DFT results

* PtNi3Ga4 (R3), +1.5% biaxial strain in the (0001) plane: MS2 density of states within about 0.2 eV of the Fermi energy 0.324 states/eV per atom
* As1 Ga1 In1 N1 (No. 160): GGA-PBE average volume per atom 19.7 A^3/atom
* HgZnSeTe (P3m1): PBE0 calculated band gap 0.96 eV
* O4 Si1 Sn1 (No. 65), on the lattice of TiSiO4: GGA-PBE calculated band gap 2.78 eV